Calculated properties

| compound | case | method | remark | result |
|---|---|---|---|---|
| Ruddlesden-Popper Sr2HfO4 | (001) film at 0% biaxial strain, space group P42/ncm, the ideal Ruddlesden-Popper cell's axes a ≤ b | PBEsol on r2SCAN+rVV10 geometries | not checked against measurements | mean Born effective charge of Sr along a 2.36 e; mean Born effective charge of Sr along b 2.36 e; mean Born effective charge of Sr along c 2.63 e; mean Born effective charge of Hf along a 5.66 e; mean Born effective charge of Hf along b 5.66 e; mean Born effective charge of Hf along c 4.93 e |
| perovskite-phase SrTiO₃ | (001) film clamped to the lattice of SrIrO3, space group Ima2, pseudocubic axes a ≤ b | PBEsol on r2SCAN+rVV10 geometries | not checked against measurements | mean Born effective charge of Sr along a 2.57 e; mean Born effective charge of Sr along b 2.57 e; mean Born effective charge of Sr along c 2.52 e; mean Born effective charge of Ti along a 6.67 e; mean Born effective charge of Ti along b 6.67 e; mean Born effective charge of Ti along c 7.20 e |
| perovskite SrTiO₃:Ca (5 Ca_Sr per 8 f.u.) | single SQS cell, stress σ = 0, SG Pm, pseudocubic setting with a ≤ b ≤ c | PBEsol on r2SCAN+rVV10 geometries | not checked against measurements | mean Born effective charge of Sr along a 2.51 e; mean Born effective charge of Sr along b 2.55 e; mean Born effective charge of Sr along c 2.48 e; mean Born effective charge of Ca along a 2.44 e; mean Born effective charge of Ca along b 2.46 e; mean Born effective charge of Ca along c 2.54 e |
| perovskite-phase SrTiO₃ | (111)-oriented film under -2% biaxial strain, space group P-1, pseudocubic setting with a ≤ b ≤ c | PBEsol on r2SCAN+rVV10 geometries | not checked against measurements | mean Born effective charge of Sr along a 2.52 e; mean Born effective charge of Sr along b 2.54 e; mean Born effective charge of Sr along c 2.56 e; mean Born effective charge of Ti along a 7.26 e; mean Born effective charge of Ti along b 7.27 e; mean Born effective charge of Ti along c 7.26 e |
| Ti-site co-substituted SrTiO₃ perovskite (1 Mg + 2 Nb, 8-f.u. cell) | most stable configuration found, fully relaxed, P1 symmetry, pseudocubic a ≤ b ≤ c | PBEsol on r2SCAN+rVV10 geometries | not checked against measurements; its symmetry isn't settled | mean Born effective charge of Sr along a 2.53 e; mean Born effective charge of Sr along b 2.53 e; mean Born effective charge of Sr along c 2.61 e; mean Born effective charge of Mg along a 2.69 e; mean Born effective charge of Mg along b 2.69 e; mean Born effective charge of Mg along c 2.72 e |
| periodic (001) heterostructure of alternating SrTiO₃ and BaTiO₃ perovskite layers | 2 and 2 cation planes in turn, stress-free, space group Cm, pseudocubic axes a ≤ b | PBEsol on r2SCAN+rVV10 geometries | not checked against measurements | mean Born effective charge of Sr along a 2.56 e; mean Born effective charge of Sr along b 2.56 e; mean Born effective charge of Sr along c 2.60 e; mean Born effective charge of Ba along a 2.79 e; mean Born effective charge of Ba along b 2.79 e; mean Born effective charge of Ba along c 2.77 e |
| Ruddlesden-Popper Sr4Ti3O10 with 1 Hf for Ti in 2 formula units | stress-free, space group C2/m, the ideal Ruddlesden-Popper cell's axes a ≤ b | PBEsol on r2SCAN+rVV10 geometries | not checked against measurements | mean Born effective charge of Sr along a 2.45 e; mean Born effective charge of Sr along b 2.44 e; mean Born effective charge of Sr along c 2.68 e; mean Born effective charge of Ti along a 6.92 e; mean Born effective charge of Ti along b 6.93 e; mean Born effective charge of Ti along c 6.04 e |
| La/N co-doped SrTiO₃ perovskite (1 La replacing Sr and 1 N replacing O per 4 f.u.) | most stable configuration found, fully relaxed, P1 symmetry, pseudocubic a ≤ b ≤ c | PBEsol on r2SCAN+rVV10 geometries | not checked against measurements | mean Born effective charge of Sr along a 2.53 e; mean Born effective charge of Sr along b 2.56 e; mean Born effective charge of Sr along c 2.57 e; mean Born effective charge of La along a 4.26 e; mean Born effective charge of La along b 4.15 e; mean Born effective charge of La along c 4.16 e |
| perovskite SrHfO3 with 1 Sc for Hf and 1 F for O in 8 formula units | lowest arrangement found, stress-free, space group P1, pseudocubic axes a ≤ b ≤ c | PBEsol on r2SCAN+rVV10 geometries | not checked against measurements | mean Born effective charge of Sr along a 2.50 e; mean Born effective charge of Sr along b 2.50 e; mean Born effective charge of Sr along c 2.51 e; mean Born effective charge of Hf along a 5.67 e; mean Born effective charge of Hf along b 5.54 e; mean Born effective charge of Hf along c 5.65 e |
| perovskite SrTiO3 with 2 Ta for Ti and 1 Sr vacancy in 8 formula units | lowest arrangement found, stress-free, space group P2, pseudocubic axes a ≤ b ≤ c | PBEsol on r2SCAN+rVV10 geometries | not checked against measurements | mean Born effective charge of Sr along a 2.49 e; mean Born effective charge of Sr along b 2.51 e; mean Born effective charge of Sr along c 2.58 e; mean Born effective charge of Ta along a 7.93 e; mean Born effective charge of Ta along b 8.26 e; mean Born effective charge of Ta along c 7.95 e |
| a (001) superlattice of perovskite SrTiO3 and LaAlO3 | 2 and 2 cation planes in turn, stress-free, space group P4bm, pseudocubic axes a ≤ b | PBEsol on r2SCAN+rVV10 geometries | not checked against measurements | mean Born effective charge of Sr along a 2.53 e; mean Born effective charge of Sr along b 2.53 e; mean Born effective charge of Sr along c 2.72 e; mean Born effective charge of La along a 4.38 e; mean Born effective charge of La along b 4.38 e; mean Born effective charge of La along c 4.41 e |
| La/Sc co-doped SrTiO₃ perovskite (4 La replacing Sr and 4 Sc replacing Ti per 8 f.u.) | space group P1, single quasi-random configuration, relaxed stress-free cell, referred to pseudocubic axes a ≤ b ≤ c | PBEsol on r2SCAN+rVV10 geometries | not checked against measurements | mean Born effective charge of Sr along a 2.59 e; mean Born effective charge of Sr along b 2.69 e; mean Born effective charge of Sr along c 2.51 e; mean Born effective charge of La along a 4.06 e; mean Born effective charge of La along b 4.10 e; mean Born effective charge of La along c 4.35 e |
| perovskite SrTiO₃:Hf (1 Hf_Ti per 4 f.u.) | film orientation: (001), in-plane lattice: clamped to SrRuO₃, space group: P4, axes: pseudocubic with a ≤ b | PBEsol on r2SCAN+rVV10 geometries | not checked against measurements; functionals give different space groups; for one orientation of the dopants | mean Born effective charge of Sr along a 2.49 e; mean Born effective charge of Sr along b 2.49 e; mean Born effective charge of Sr along c 2.63 e; mean Born effective charge of Hf along a 6.39 e; mean Born effective charge of Hf along b 6.39 e; mean Born effective charge of Hf along c 6.46 e |
| perovskite SrTiO3 with 5 Hf for Ti in 8 formula units | one quasi-random cell, stress-free, space group P1, pseudocubic axes a ≤ b ≤ c | PBEsol on r2SCAN+rVV10 geometries | not checked against measurements | mean Born effective charge of Sr along a 2.50 e; mean Born effective charge of Sr along b 2.53 e; mean Born effective charge of Sr along c 2.57 e; mean Born effective charge of Ti along a 6.08 e; mean Born effective charge of Ti along b 6.08 e; mean Born effective charge of Ti along c 6.09 e |
| perovskite SrTiO₃:Ca (4 Ca_Sr per 8 f.u.) | one quasi-random cell, (001) film clamped to the lattice of SrMoO3, space group Pm, pseudocubic axes a ≤ b | PBEsol on r2SCAN+rVV10 geometries | not checked against measurements; for one orientation of the dopants | mean Born effective charge of Sr along a 2.68 e; mean Born effective charge of Sr along b 2.58 e; mean Born effective charge of Sr along c 2.45 e; mean Born effective charge of Ca along a 2.50 e; mean Born effective charge of Ca along b 2.58 e; mean Born effective charge of Ca along c 2.54 e |
| Ti-site co-substituted SrTiO₃ perovskite (1 In + 1 Ta, 8-f.u. cell) | most stable configuration found, fully relaxed, P1 symmetry, pseudocubic a ≤ b ≤ c | PBEsol on r2SCAN+rVV10 geometries | not checked against measurements; functionals give different space groups | mean Born effective charge of Sr along a 2.56 e; mean Born effective charge of Sr along b 2.56 e; mean Born effective charge of Sr along c 2.53 e; mean Born effective charge of Ti along a 6.64 e; mean Born effective charge of Ti along b 6.61 e; mean Born effective charge of Ti along c 6.35 e |